DFT results

At the HSE06 level, a Zn vacancy with extra H near the interface of a-Al2O3 deposited on a-InGaZn4O7 (2.4 Å into the amorphous InGaZn4O7 from interface 1) (remark: one site in one model; shallow levels aren't counted) shows a stable charge with the Fermi level at the VBM of amorphous InGaZn4O7 of 1 e and a stable charge with the Fermi level at the CBM of amorphous InGaZn4O7 of -1 e. According to TASK, V_O with added N near the a-HfO2/a-InGaZn4O7 interface (0.6 Å into the amorphous InGaZn4O7 from interface 1) (remark: one site in one model; shallow levels aren't counted; its depth differs with its charge) has a stable charge with the Fermi level at the VBM of amorphous InGaZn4O7 of 2 e and a stable charge with the Fermi level at the CBM of amorphous InGaZn4O7 of -1 e.